Computed values

compound & theory & remark & log10 of the site-normalized backward rate constant in s⁻¹ at unit coverages, 300 °C & log10 of the reactive sticking coefficient at 300 °C \\
\hline
the reaction SiHF3* → SiHF2* + F* on Mo(110) & harmonic transition-state theory on RPBE//rev-vdW-DF2 & the path may rise further; it probably has a faster way to split; only an estimate, as no saddle converged & 5.5 & -4.4 \\